Simulation summary

At the r2SCAN with spin–orbit coupling level, ordered Sb2Se1.5S1.5 [Pmc21] (remark: The undoped crystal's own electrons and holes change the coefficient by 10 μV/K or more up to 10¹⁸ per cm³ at 900 K, and the second set's often at heavier doping and lower temperature too. Those values hang on the gap, and on giving electrons and holes the same relaxation time. r2SCAN usually makes a gap too narrow. HSE06 gives these bands a gap of 1.40 eV) shows a undoped conductivity over relaxation time (a, 600 K) of 0.00060 ×10¹⁸ per Ω m s, a undoped conductivity over relaxation time (a, 900 K) of 0.036 ×10¹⁸ per Ω m s, a undoped conductivity over relaxation time (b, 600 K) of 0.00020 ×10¹⁸ per Ω m s, a undoped conductivity over relaxation time (b, 900 K) of 0.011 ×10¹⁸ per Ω m s, a undoped conductivity over relaxation time (c, 600 K) of 2.5e-05 ×10¹⁸ per Ω m s and a undoped conductivity over relaxation time (c, 900 K) of 0.0015 ×10¹⁸ per Ω m s.
At the r2SCAN+rVV10 level, PdSe6Br2 [P-1] (at 600 K) shows a median speed (heat carriers along the best direction) of 1.6 km/s and a median lifetime (heat carriers along the best direction) of 3.2 ps.